Computed values

r²SCAN predicts that LaMg$_{2}$ZnP$_{3}$ (P6$_{3}$/mmc) (at 600 K) has a median MFP of heat-carrying phonons of 19 nm, a median speed of heat-carrying phonons of 2.9 km s⁻¹ and a median lifetime of heat-carrying phonons of 6.1 ps.

r2SCAN+rVV10 and r2SCAN predicts that SeF (P1) has a position of the strongest Raman peak of 231 cm-1, a Raman peak area percent (strongest line) of 40, a Raman efficiency of the strongest peak of 6300 ×10⁻⁹ per cm per sr, a spectrally integrated Raman efficiency (all bands) of 16000 ×10⁻⁹ per cm per sr and a Tr(ε$_{∞}$)/3 of 4.55.

r²SCAN gives Cu$_{3}$TaSe$_{2}$S$_{2}$ (Cmm2) an E$_{hull}$ of 0.0 meV/atom, an E$_{coh}$ of 4.49 eV per atom, a ρ$_{calc}$ of 5.68 g/cm^3 and a ΔH$_{f}$ (incl. SOC) of -0.662 eV per atom.

r2SCAN+rVV10 predicts that silicon diselenide (SiSe$_{2}$) (P2$_{1}$/c) has a vibrational free energy F$_{vib}$ at T = 50 K of 40 meV/atom, a vibrational free energy F$_{vib}$ at T = 100 K of 35 meV/atom, a vibrational free energy F$_{vib}$ at T = 200 K of 15 meV/atom, a vibrational free energy F$_{vib}$ at T = 298 K of -14 meV/atom, a vibrational free energy F$_{vib}$ at T = 600 K of -144 meV/atom and a vibrational free energy F$_{vib}$ at T = 1000 K of -375 meV/atom.

r²SCAN gives Sr$_{2}$NdSbO$_{6}$ (P2$_{1}$/c) an rms displacement of Sr along the a axis at 298 K of 0.088 Å, an rms vibrational amplitude of Sr in the b direction at 298 K of 0.087 Å, a u$_{rms}$ of Sr along c at 298 K of 0.089 Å, an rms displacement of Nd along the a axis at 298 K of 0.068 Å, an rms vibrational amplitude of Nd in the b direction at 298 K of 0.066 Å and a u$_{rms}$ of Nd along c at 298 K of 0.069 Å.

HSE06+SOC gives CuNbO$_{3}$ (P2$_{1}$/c) an undoped Seebeck coefficient α at 900 K (scattering rate ∝ DOS) of -979 uV/K.

r2SCAN+U gives Ca2W3O8 (Cm) a C44 of 74.0 GPa, a C55 of 64.5 GPa, a C66 of 30.1 GPa, a C15 of 11.3 GPa, a C25 of -9.4 GPa and a C35 of -29.6 GPa.

r²SCAN predicts that CaBiRuO$_{6}$ (P-31c) (at 300 K) has a κ-weighted median phonon group velocity for transport along the least conductive direction of 1.5 km s⁻¹ and a median τ of heat-carrying phonons along the direction of lowest κ of 17 ps.

r2SCAN+SOC gives holes in Sr2SiSe2S2 (P21/m) a largest ratio of power factor to scattering time at room temperature of 4.4 ×10¹⁰ W/(m K² s), a largest ratio of power factor to scattering time at 600 K of 11 ×10¹⁰ W/(m K² s) and a largest ratio of power factor to scattering time at 900 K of 15 ×10¹⁰ W/(m K² s).

HSE predicts that C$_{8}$H$_{12}$FeK$_{2}$N$_{12}$ (R-3) has an electronic part of the relative permittivity (ε$_{el}$) of 2.48, a refractive index n of 1.57, a linear birefringence of 0.096, an electronic zero-frequency reflectivity R(0) of 0.050 and a high-frequency polarizability α$_{∞}$ of 32.5 Å³ per formula unit.

r²SCAN gives Ca$_{3}$GaP$_{3}$ (Cmce) (at 600 K) a lattice contribution to the thermal conductivity parallel to a of 1.5 W/m·K, a κ$_{L}$,b of 1.5 W/m·K and a c-axis lattice thermal conductivity of 1.7 W/m·K.

r²SCAN predicts that BeGaAlSe$_{4}$ (I-4) (at 300 K) has a κ$_{L}$ of 13 W/m·K, an isotope-pure lattice thermal conductivity (LTC) of 14 W/m·K, a κ$_{lat}$ (grain size 100 nm) of 6.0 W/m·K, a lattice thermal diffusivity of 7.9 mm²/s, a volumetric specific heat at constant volume of 1.64 MJ/(m³ K) and a heat-capacity-weighted anharmonic phonon linewidth as a percentage of frequency of 0.65.

r²SCAN predicts that CrRh$_{2}$Te$_{4}$ (C2/m) has a magnetization M of 0.00 Bohr magnetons per atom.

r2SCAN+rVV10 predicts that CuGaTeSe (I212121) has an rms displacement of Te along the a axis at 298 K of 0.098 Å, an rms vibrational amplitude of Te in the b direction at 298 K of 0.101 Å, a u$_{rms}$ of Te along c at 298 K of 0.099 Å, an rms displacement of Se along the a axis at 298 K of 0.100 Å, an rms vibrational amplitude of Se in the b direction at 298 K of 0.100 Å and a u$_{rms}$ of Se along c at 298 K of 0.100 Å.

r2SCAN+SOC gives electrons in Cu2ZnSiTeS3 (Cm) a largest ratio of power factor to scattering time at room temperature of 6.8 ×10¹⁰ W/(m K² s), a largest ratio of power factor to scattering time at 600 K of 24 ×10¹⁰ W/(m K² s) and a largest ratio of power factor to scattering time at 900 K of 44 ×10¹⁰ W/(m K² s).

r²SCAN gives Nb15Ru (Pm-3m) a superconducting gap Δ of 1.8 meV, a relative width of the superconducting gap distribution of 21 %, a superconducting London penetration depth of 40 nm, a coherence length ξ of 31 nm, a Sommerfeld constant γ including the electron-phonon factor (1 + λ) of 90 mJ/(K² mol of formula units) and a density of states at the Fermi level for both spins of 1.18 per eV per atom.